cubic Sc₂O₃ [Ia3̄], substitutional tantalum on the scandium site (TaSc), at the 24d position, 6 × O at ⟨d⟩ = 2.12 Å, dopant-favourable limit of the growth conditions (Δμ_Ta = 0 eV, Δμ_Sc = -2.91 eV, zero = pure element); r²SCAN with HSE06 band edges (remark: not converged with the cell's size; the defect may not keep this charge in a larger cell; not checked against measurements); formation energy (charge -4, Fermi level at VBM): 23.59 eV
InAl₃As₄ [P4̄3m], substitutional lanthanum on the indium site (LaIn), ordered alloy, under the most favorable growth conditions for the defect, Δμ_La = -3.61 eV and Δμ_In = -0.74 eV relative to the elemental phases; r²SCAN with HSE06 band edges (remark: not checked against measurements); formation energy (charge +1, Fermi level at VBM): 2.48 eV; formation energy (charge 0, Fermi level at VBM): 2.59 eV; ΔHf (EF = E_VBM + Eg/2): 2.59 eV